As4B3Sc (No. 115) by HSE06 → density of electronic states g(E) within roughly 0.2 eV on either side of the Fermi level 0.364 states/eV per atom
intermetallic CaRuZn (No. 74) by GGA-PBEsol → density of electronic states g(E) within roughly 0.2 eV on either side of the Fermi level 0.583 states/eV per atom, Hill-averaged shear modulus GH 46.69 GPa, polycrystalline Young's modulus (Hill) 121.7 GPa, orientationally averaged unscreened plasma frequency 4.274 eV, ⟨ρλ⟩ (orientational average) 13.23 10⁻¹⁶ Ω m², polycrystalline Poisson's ratio ν (Hill average) 0.303
CNb2Si (No. 194), lattice parameters set to Nb2GaC values by MS0 → density of electronic states g(E) within roughly 0.2 eV on either side of the Fermi level 0.515 states/eV per atom
AgCuO2 (C2/m) by rSCAN → density of electronic states g(E) within roughly 0.2 eV on either side of the Fermi level 0.291 states/eV per atom, mean Fermi speed 2.058 10⁵ m/s
HgLuOS (No. 67) by r2SCAN+D3(BJ) → density of electronic states g(E) within roughly 0.2 eV on either side of the Fermi level 0.619 states/eV per atom
AlAsLaP (No. 115), lattice parameters set to InAlPAs values by MGGAC → density of electronic states g(E) within roughly 0.2 eV on either side of the Fermi level 0.057 states/eV per atom
tungsten aluminum oxide WAlO4 (No. 65), uniaxial [001] strain of -4.5%, laterally clamped by r2SCAN+SOC → density of electronic states g(E) within roughly 0.2 eV on either side of the Fermi level 0.153 states/eV per atom
CdY2ScN (P4/mmm) by AM05 → density of electronic states g(E) within roughly 0.2 eV on either side of the Fermi level 0.743 states/eV per atom
intermetallic MgLi5 (No. 189), lattice parameters set to MgSn5 values by r²SCAN → density of electronic states g(E) within roughly 0.2 eV on either side of the Fermi level 0.479 states/eV per atom
intermetallic Ca2AuSn (No. 123) by GGA-PBEsol → density of electronic states g(E) within roughly 0.2 eV on either side of the Fermi level 0.433 states/eV per atom, Hill-averaged shear modulus GH 26.71 GPa, polycrystalline Young's modulus (Hill) 67.92 GPa, stiffness matrix element C11 77.13 GPa, stiffness matrix element C12 28.62 GPa, stiffness matrix element C13 39.10 GPa
Pb2Si3 (R-3m), on the lattice of Sn2Si3 by GGA-PBEsol → density of electronic states g(E) within roughly 0.2 eV on either side of the Fermi level 0.106 states/eV per atom
copper indium antimonide Cu3InSb (No. 187) by r²SCAN → density of electronic states g(E) within roughly 0.2 eV on either side of the Fermi level 0.368 states/eV per atom
intermetallic HfGa2Al3 (No. 115) by LDA → density of electronic states g(E) within roughly 0.2 eV on either side of the Fermi level 0.378 states/eV per atom
intermetallic YRhPtZn (No. 216) by PBEsol+SOC → density of electronic states g(E) within roughly 0.2 eV on either side of the Fermi level 0.492 states/eV per atom, mean Fermi speed 4.043 10⁵ m/s
Nb3CrC4 (Pm-3m) by rSCAN → density of electronic states g(E) within roughly 0.2 eV on either side of the Fermi level 0.312 states/eV per atom, spin polarization around the Fermi energy 2.01 %, largest single-site spin moment (m_max) 2.516 μB
intermetallic BaPdInSn2 (No. 107) by r²SCAN → density of electronic states g(E) within roughly 0.2 eV on either side of the Fermi level 0.359 states/eV per atom, orientationally averaged unscreened plasma frequency 3.983 eV, intraband plasma frequency ωp (E ∥ ab) 3.924 eV, c-axis unscreened plasma energy 4.099 eV, ⟨ρλ⟩ (orientational average) 23.76 10⁻¹⁶ Ω m², basal-plane resistivity scaling figure of merit (ρ0λ) 24.43 10⁻¹⁶ Ω m²